Calculated properties

With PBEsol+DMFT at 600 K, paramagnetic, we obtain for Sr3CuRhO6 in No. 15 an equal-time local moment from DMFT of 1.398 μB and a local magnetic moment at long times in dynamical mean-field theory of 0.81 μB.

Calculations on nickel orthotitanate in No. 227 with r²SCAN+DMFT at 600 K, paramagnetic yield an equal-time local moment from DMFT of 1.897 μB, a local magnetic moment at long times in dynamical mean-field theory of 1.86 μB and a DMFT spectral gap in the paramagnetic state of 4.1 eV.